crystal	space group	case	method	remark	result	lab value
Pt₄Yb₃	R-3, No. 148	neutral Pt vacancy (site 1 of 3), 28 atoms per supercell	MN12-SX	-	electronic density of states near the Fermi level (within about 0.4 eV) 0.334 states/eV per atom	-
Al₃Au₂RhZrHf₂	Amm2, No. 38	neutral Hf antisite on the Al site (site 2 of 2), 36-atom host supercell, chemical potentials taken from the elemental phases	hybrid DFT (HSE06)	doubtful: it includes the strain energy of another functional's geometry	formation energy E_f 1.43 eV	-
NbVO5	Pnma	Ga substituting for V, 1 in 4	hybrid DFT (HSE06)	-	calculated electronic gap between occupied and empty levels 0.000 eV; largest local spin magnetic moment μ_spin 0.468 Bohr magnetons	-
AlNi₃Ta₂	P6₃/mmc, No. 194	-	DFT (PBEsol)	-	incompressibility 220 GPa	-
Ag₃PS₄	Pmn2₁, No. 31	P-site Au, substitution level 1/4	SOGGA	doubtful: it includes the strain energy of another functional's geometry	substitution energy E_sub 3.01 eV	-
PdSe₆I₂	P-1, No. 2	nanosheet, thickness 1 layer	rVV10	doubtful: it relaxed to a cell whose proportions differ from the given one's by over 8%	electron affinity (EA) 4.70 eV	-
TaLa₂KO₆	R3, No. 146	K-site Cs, substitution level 1/4	r2SCAN+D3(BJ)	-	substitution energy E_sub 0.64 eV	-
Sn₂TeS₆	P-31m, No. 162	nanosheet, thickness 1 layer	r2SCAN+D3(BJ)	-	electron affinity (EA) 4.94 eV	-
Y₆BS₅	C2/m, No. 12	neutral native S interstitial, 36-atom host supercell, chemical potentials taken from the elemental phases	DFT (PBEsol)	-	formation energy E_f 1.06 eV	-
Bi₃Sr₄Ba₂O₂(100) slab	I4/mmm, No. 139	7.6 Å thick film	hybrid DFT (HSE06)	-	electronic density of states near the Fermi level (within about 0.2 eV) 0.515 states/eV per atom	-
Pb₇S₄Se₃	C2/m, No. 12	neutral S vacancy (site 2 of 2), 42 atoms per supercell	hybrid DFT (HSE06)	-	calculated largest Eg near the Fermi energy 0.475 eV; calculated electronic gap between occupied and empty levels 0.475 eV	-
VMnGa	I4mm	neutral V vacancy, 27-atom cell	r2SCAN+SOC	-	electronic density of states near the Fermi level (within about 0.4 eV) 0.688 states/eV per atom	-
fcc Pt(311) slab	-	5.9 Å thick film	HSE12s	doubtful: it includes the strain energy of another functional's geometry	surface energy per unit area 1.78 J m-2	Pt (Fm-3m): mean surface energy 2.28 J/m² (at the melting point)
WNbSi₃C₅	P3m1, No. 156	-	DFT (PBEsol)	-	cell parameter a 3.133 angstrom; unit-cell parameter c 13.52 angstrom	-
ZrHfSe₃Te	P-3m1, No. 164	neutral Hf vacancy, 36-atom host supercell, chemical potentials taken from the elemental phases	rev-vdW-DF2	doubtful: it includes the strain energy of another functional's geometry	formation energy E_f 6.98 eV	-
InPd₁₂Sb₃	P4/mmm, No. 123	Sb-site Sn (site 1 of 2), substitution level 1/6	DFT (PBEsol)	-	electronic density of states near the Fermi level (within about 0.4 eV) 0.394 states/eV per atom	-